{"compound": "2H-copper indium oxide", "space_group": "P6_3/mmc", "method": "DFT-PBEsol", "lattice constant a [Å]": 3.297, "lattice constant c [Å]": 11.51, "density [g/cm³]": 6.444, "mean distance to the nearest neighbour [Å]": 1.911, "shortest distance between two atoms [Å]": 1.823}